Formula; Space group; Theory; Volume [Å³ per atom]
trigonal Ni4Cu5Sn3; P3m1, #156; HSE06; 13